Computed values

Formula  Symmetry  Method  CIELAB lightness L*  a* (CIELAB colour)  Color parameter b*  C*ab
CaCu4Si3  P4/mmm  DFT (r2SCAN)  78  3  38  38
Ca3Mg7Cu2  R-3m  DFT (r2SCAN)  90  1  7  7
Pd6Cu5Al  Cmmm  DFT (r2SCAN)  83  1  6  6
Zr3SiC  Cmcm  DFT (r2SCAN)  72  -1  1  2
Mg3Pd4As  R-3m  DFT (r2SCAN)  79  2  11  11
Sr3In4Sn2  C2/m  DFT (r2SCAN)  81  -2  -2  3
Sc4Co3Pt  Pmmm  DFT (r2SCAN)  73  5  -3  6
LuRhIn5  P4/mmm  DFT (r2SCAN)  81  1  -1  1
ScTa2Ru5B2  Cmmm  DFT (r2SCAN)  79  0.00  0.00  1
Mg6PdSb2  P-62m  DFT (r2SCAN)  76  1  1  2
ScRu4ZnGa2  P4/mmm  DFT (r2SCAN)  70  6  -7  9
Mn2Al3  I4/mmm  DFT (r2SCAN)  81  0.00  1  1